Calculated properties

| Crystal | Space group | Case | Functional | Result | experiment |
|---|---|---|---|---|---|
| Ag2NiMnO4 | P2/c | - | r2SCAN+U | B0 152 GPa | - |
| monoclinic zirconium beryllium arsenide Zr2BeAs | P21/m, No. 11 | - | r2SCAN | ΔHf -0.89 eV per atom | - |
| (01-12)-oriented Mo6PbS8 Chevrel phase surface | - | - | r2SCAN | surface energy per unit area 0.51 J m⁻² | - |
| rhombohedral strontium bismuth selenide SrBi2Se4 | R-3m, No. 166 | - | rev-vdW-DF2 | ΔHf -0.86 eV per atom | - |
| rock-salt LaSe | Fm-3m, No. 225 | - | r2SCAN | ρ(300 K) 22.1 μΩ·cm | resistivity 50 μΩ cm (NaCl type) |
| rhombohedral GeInSe | R-3m, No. 166 | - | HSE06 | Nv*K* (electrons, HSE06) 0.9; HSE06 conduction-band effective mass in the light-mass direction 0.08 m₀; HSE06 electron effective mass along the heaviest direction 0.10 m₀; smallest HSE06-calculated vertical energy difference between the electron band and the next band near the CB edge 0.86 eV; assured electron Fermi-surface complexity factor Nv*K* at the HSE06 level 0.9; assured conduction-band density of states effective mass at the HSE06 level 0.08 m₀ | - |
| tetragonal Ga4Sb2SeSn | I-4, No. 82 | temperature: 300 | r2SCAN+rVV10 | phonon thermal conductivity κph in the direction where it is highest, from the Boltzmann equation with r2SCAN at room temperature 9.07 W/m·K; Tr(κL)/3 of the isotopically pure material at room temperature (BTE, r2SCAN functional) 8.82 W/m·K; 4-phonon to total scattering rate ratio for heat-carrying modes (phonon BTE, r2SCAN, 300 K) 11.0 %; phonon MFP at 50% of cumulative κL at room temperature from the Boltzmann transport equation with r2SCAN 102.3 nm; a-axis lattice thermal conductivity at room temperature (r2SCAN, phonon BTE) 9.07 W/m·K; lattice thermal conductivity along the b axis at room temperature (BTE, r2SCAN) 9.07 W/m·K | - |
| (11-20)-oriented hexagonal EuN7Si4Y surface | P63mc, No. 186 | - | r2SCAN | VBM depth below vacuum 3.65 eV | - |